Calculated properties

compound & system & method & remark & quadrupole coupling C_Q of ²H [MHz] & field-gradient asymmetry η \\
\hline
amorphous InGaZnO4 with a low mass density of 5.53 g cm⁻³ & H atom (of a hydroxyl; nearest O at 1.019 and 1.60 Å; its O has Ga at 1.87 Å (which has 4 O), In at 2.24 Å (6 O)) at interstitial H (charge -1; as a hydroxyl; nearest metals Ga at 2.2 Å, Zn at 2.4 Å, In at 2.7 Å, Ga at 2.8 Å and Zn at 2.9 Å) & DFT (r2SCAN) & such values missed their lab check, which had only other elements; a learned potential made the glass; metals trap two of the electrons, and in HSE06 such forms are almost never as stable as charge +1; includes a lasting rearrangement of the glass & 0.157 & 0.16 \\
amorphous In-Ga-Zn oxide (In:Ga:Zn = 3:1:2) & H atom (neighbours Ga at 1.60 Å (which has 3 O), In at 2.26 Å (4 O); nearest O at 2.54 and 2.56 Å; H at 1.98 Å) at an O vacancy holding two H (charge +2; as one H on metal and a hydroxyl; the missing O was bonded to 2 In and 1 Ga; nearest metals Ga at 1.8 Å, In at 2.2 Å, In at 2.4 Å, Ga at 3.4 Å and Zn at 3.5 Å) & LAK on r²SCAN geometries & such values missed their lab check, which had only other elements; a learned potential made the glass & 0.072 & 0.19 \\
amorphous InGaO_x (In/Ga = 1/2) & H atom (neighbours In at 1.85 Å (which has 4 O), Ga at 1.87 Å (5 O); nearest O at 2.51 and 2.56 Å) at an O vacancy holding one H (charge +1; as H on metal; the missing O was bonded to 2 In and 2 Ga; nearest metals Ga at 1.8 Å, Ga at 2.2 Å, In at 2.3 Å, In at 2.7 Å and Ga at 3.5 Å) & HSE06 on r²SCAN geometries & such values missed their lab check, which had only other elements; a learned potential made the glass; includes a lasting rearrangement of the glass & 0.057 & 0.32 \\
amorphous In-Ga-Zn oxide (In:Ga:Zn = 1:3:2) & H atom (neighbours Ga at 1.55 Å (which has 4 O); nearest O at 2.33 and 2.43 Å) at interstitial H (charge -1; as H on metal; nearest metals Ga at 1.5 Å, Zn at 2.6 Å, Ga at 3.0 Å, Ga at 3.0 Å and Ga at 3.1 Å) & HSE06 on r²SCAN geometries & such values missed their lab check, which had only other elements; a learned potential made the glass; usually not the lowest form at this charge & 0.077 & 0.07 \\
amorphous InGaO_x (In/Ga = 1/1) & H atom (of a hydroxyl; nearest O at 1.038 and 1.46 Å; its O has Ga at 1.86 Å (which has 4 O), In at 2.14 Å (5 O)) at interstitial H (charge +1; as a hydroxyl; nearest metals Ga at 2.4 Å, In at 2.7 Å, Ga at 2.8 Å, In at 2.9 Å and In at 3.1 Å) & LAK on r²SCAN geometries & such values missed their lab check, which had only other elements; a learned potential made the glass; includes a lasting rearrangement of the glass & 0.117 & 0.16 \\
In2O3 (amorphous) & H atom (of a hydroxyl; nearest O at 0.972 and 2.46 Å; its O has In at 2.24 Å (which has 5 O), In at 2.31 Å (6 O), In at 2.44 Å (5 O)) at interstitial H (charge -1; as a hydroxyl; nearest metals In at 2.6 Å, In at 2.7 Å, In at 2.7 Å, In at 3.2 Å and In at 3.2 Å) & LAK on r²SCAN geometries & such values missed their lab check, which had only other elements; a learned potential made the glass; it may ionize in a larger cell; metals trap two of the electrons, and in HSE06 such forms are almost never as stable as charge +1; includes a lasting rearrangement of the glass & 0.284 & 0.03 \\
amorphous 1:2:1 indium-gallium-zinc oxide & H atom (neighbours Ga at 1.56 Å (which has 3 O), In at 2.22 Å (4 O); nearest O at 2.48 and 2.73 Å) at an O vacancy holding one H (charge -1; as H on metal; the missing O was bonded to 1 In, 1 Ga and 1 Zn; nearest metals Ga at 1.7 Å, In at 2.1 Å, Zn at 2.5 Å, Ga at 2.9 Å and Ga at 3.1 Å) & LAK on r²SCAN geometries & such values missed their lab check, which had only other elements; a learned potential made the glass; it may ionize in a larger cell; metals trap two of the electrons, and in HSE06 such forms are almost never as stable as charge +1 & 0.075 & 0.16 \\
amorphous 2:1:3 indium-gallium-zinc oxide & H atom (of a hydroxyl; nearest O at 1.059 and 1.34 Å; its O has Zn at 2.03 Å (which has 3 O), Zn at 2.08 Å (5 O), Zn at 2.09 Å (4 O), Zn at 2.20 Å (5 O)) at interstitial H (charge -1; as a hydroxyl; nearest metals Zn at 2.3 Å, Zn at 2.4 Å, Zn at 2.5 Å, In at 2.5 Å and Zn at 2.7 Å) & HSE06 on r²SCAN geometries & such values missed their lab check, which had only other elements; a learned potential made the glass; it may ionize in a larger cell; metals trap two of the electrons, and in HSE06 such forms are almost never as stable as charge +1; includes a lasting rearrangement of the glass & 0.089 & 0.03 \\
amorphous 2:2:1 indium-gallium-zinc oxide & H atom (of a hydroxyl; nearest O at 0.978 and 1.95 Å; its O has Zn at 2.02 Å (which has 4 O), In at 2.12 Å (5 O)) at interstitial H (charge +1; as a hydroxyl; nearest metals Zn at 2.4 Å, In at 2.4 Å, Zn at 2.6 Å, Ga at 2.7 Å and Zn at 2.9 Å) & DFT (r2SCAN) & such values missed their lab check, which had only other elements; a learned potential made the glass & 0.254 & 0.12 \\
amorphous 1:1:4 indium-gallium-zinc oxide & H atom (of a hydroxyl; nearest O at 0.969 and 2.36 Å; its O has Zn at 1.99 Å (which has 4 O), Zn at 2.03 Å (5 O)) at interstitial H (charge -1; as a hydroxyl; nearest metals Zn at 2.4 Å, Zn at 2.4 Å, Ga at 3.1 Å, In at 3.4 Å and Ga at 3.4 Å) & HSE06 on r²SCAN geometries & such values missed their lab check, which had only other elements; a learned potential made the glass; metals trap two of the electrons, and in HSE06 such forms are almost never as stable as charge +1 & 0.295 & 0.07 \\
amorphous Ga-Zn oxide (Ga:Zn = 1:5) & H atom (of a hydroxyl; nearest O at 0.985 and 1.79 Å; its O has Ga at 1.92 Å (which has 4 O), Zn at 2.01 Å (4 O)) at interstitial H (charge -1; as a hydroxyl; nearest metals Ga at 2.4 Å, Zn at 2.5 Å, Zn at 2.5 Å, Zn at 2.6 Å and Zn at 3.0 Å) & DFT (r2SCAN) & such values missed their lab check, which had only other elements; a learned potential made the glass; it may ionize in a larger cell; metals trap two of the electrons, and in HSE06 such forms are almost never as stable as charge +1; includes a lasting rearrangement of the glass & 0.230 & 0.03 \\
amorphous 3:1:1 indium-gallium-zinc oxide & H atom (neighbours Zn at 1.86 Å (which has 4 O), In at 1.97 Å (4 O); nearest O at 2.81 and 2.84 Å) at an O vacancy holding one H (charge +1; as H on metal; the missing O was bonded to 2 In and 2 Zn; nearest metals Zn at 1.8 Å, In at 2.2 Å, Zn at 2.6 Å, In at 3.1 Å and Ga at 3.1 Å) & DFT (r2SCAN) & such values missed their lab check, which had only other elements; a learned potential made the glass & 0.046 & 0.07 \\